Formula & Space group & Theory & Remark & Highest Γ-point phonon frequency [1/cm] \\
\hline
C3 Ge1 Nb1 Si2 Sn1 & Cm & PET-MAD-S 1.6 (machine-learned potential) & without LO-TO splitting & 769 \\
Hf$_4$SnPbAs$_6$ & I$\bar{4}$2m, No. 121 & SevenNet-l3i5 (machine-learned potential) & without LO-TO splitting & 218 \\